Computed values

According to BEEF-vdW, Sr3Co2O6 in I4/mmm has a density of states N(E) averaged over approximately EF ± 0.4 eV of 0.692 states/eV per atom, a spin polarization ratio near the Fermi energy of -52.29 % and a largest local spin magnetic moment μ_spin of 1.966 Bohr magnetons. At the PET-OMAD-S+D3(BJ) (machine-learned potential) level, Ag2GaBTeSe3 in P1 shows a bulk modulus B of 60 GPa. At the r²SCAN0 level, BaSr3Ca2O6 in C2/m shows a theoretical energy band gap of 5.09 eV. At the PBEsol level, FrRbTiCl6 in F-43m shows a static dielectric constant of 8.2. At the PBEsol level, K2Cd2SSe2 in C2/m (remark: doubtful) shows a directional harmonic mean hole mass ⟨1/mh*⟩⁻¹ of 0.587 m₀. At the r²SCAN+D4 level, BSiPN4 in R3 (+3% biaxial strain in the (10-10) plane) (remark: without LO-TO splitting) shows a top zone-centre optical mode of 1287 1/cm. According to r2SCAN, molybdenum dinitride in P63/mmc (uniaxial strain ε = +2.4% along [1-100]) has an a-axis lattice constant of 2.963 angstrom, a length of lattice vector c of 7.699 angstrom, a ρ of 7.142 g cm⁻³, a mean nearest-neighbour (NN) spacing of 1.618 angstrom, a d_min(N–first shell) of 1.382 angstrom and a largest N–ligand distance in the first coordination shell of 1.382 angstrom. At the HSE06 level, TiRhIrIn in F-43m (remark: doubtful: it includes the strain energy of another functional's geometry) shows a heat of formation of -0.79 eV/atom. At the PBEsol level, TlPSSe2 in Immm (remark: doubtful) shows a directional harmonic mean hole mass ⟨1/mh*⟩⁻¹ of 0.647 m₀. At the PBEsol level, Ba3Mg3SbAs2H3 in R3 shows a bulk modulus B of 39 GPa. At the PBEsol level, Na2YAgI5Br in P1 shows an average nearest-neighbor distance for bromine atoms of 2.715 angstrom. At the r2SCAN level, HfSnO4 in P21/c shows a bulk modulus B of 221 GPa. At the HSE06 level, ScPt2Ag in P4/mmm (remark: doubtful: the cell is unstable against strain in DFT) shows a c11 of 164.2 GPa, a c12 of 170.0 GPa, a c13 of 116.5 GPa, a c33 of 234.1 GPa and a c44 of 73.81 GPa. At the r2SCAN level, Al3GaSb2Bi2 in Fmm2 (-3% uniaxial strain along [010]) shows a theoretical energy band gap of 0.41 eV. According to AM05, Ti5TaAl2C4 in P-3m1 has a heat of formation of -0.80 eV/atom. According to AM05, B2NP in I-42d (at 3 GPa) has a theoretical smallest direct gap of 2.219 eV. At the optB86b-vdW level, ZrMo2SiC4 in P3m1 shows a heat of formation of 0.09 eV/atom. At the PET-MAD-S 1.6 (machine-learned potential) level, AgY2 in P4/mmm shows a heat of formation of -0.20 eV/atom. According to HSE06+D3(BJ), Ti3TeSe5 in P31m has a density of states N(E) averaged over approximately EF ± 0.4 eV of 0.209 states/eV per atom, an isotropic shear modulus μ (Hill approximation) of 35.31 GPa, an aggregate Young's modulus Y (VRH) of 83.17 GPa, a maximum phonon frequency at Γ (simulation cell) of 334.0 1/cm, an enthalpy of mixing ΔH_mix from the P-3m1 end members TiTe2 and TiSe2 of 7.798 meV per atom and a ν (Hill average) of 0.177. According to r²SCAN+SOC, TaMoGe2Si2 in Amm2 has a V/N of 14.8 Å3/atom. At the PBEsol level, InAl2P3 in I-4m2 (+2% biaxial strain in the (001) plane) shows a V/N of 22.3 Å3/atom. At the r2SCAN level, CsRhSe2 in R3m shows an electron effective mass of 0.41 m₀. According to SevenNet-l3i5 (machine-learned potential), BaLaN in P4/nmm (remark: doubtful: it relaxed to a cell whose proportions differ from the given one's by over 8%; without LO-TO splitting) has a top zone-centre optical mode of 411 1/cm. According to SCAN+rVV10, Sc2Al3AgSe8 in Imm2 has a theoretical energy band gap of 0.73 eV. According to r2SCAN, ordered In0.5Al0.5P0.5As0.5 in P3m1 (uniaxial strain ε = -3% along [1-100]) has a V/N of 23.9 Å3/atom. At the r2SCAN level, CaZnAsN in P4/nmm (in the unit cell of CaNiAsN) shows a density of states N(E) averaged over approximately EF ± 0.2 eV of 0.167 states/eV per atom. At the WC level, TiPtAu2 in Cmcm shows a density of states N(E) averaged over approximately EF ± 0.2 eV of 0.744 states/eV per atom. According to PBE0, ordered In0.5Ga0.5S in R3m (-2% (0001) biaxial strain) has a theoretical energy band gap of 3.09 eV. At the LAK level, tantalum metal in Im-3m (uniaxial strain ε = +2% along [001]) shows a (ρλ)_ab of 4.757 10⁻¹⁶ Ω m², a ρλ along the c-axis of 5.147 10⁻¹⁶ Ω m², a strain energy per atom of 3.005 meV per atom and a tension-positive uniaxial stress of 2.463 GPa. According to BEEF-vdW, LuZnGa5 in P4/mmm has a heat of formation of -0.20 eV/atom. According to r2SCAN, WMoSiGe3 in Cm (-0.5% uniaxial strain along [100]) has a density of states N(E) averaged over approximately EF ± 0.2 eV of 0.129 states/eV per atom, a strain energy per atom of 0.454 meV per atom and a tension-positive uniaxial stress of -2.036 GPa. At the r2SCAN level, In2Ga5P7 in R3m shows a directional harmonic mean hole mass ⟨1/mh*⟩⁻¹ of 0.279 m₀.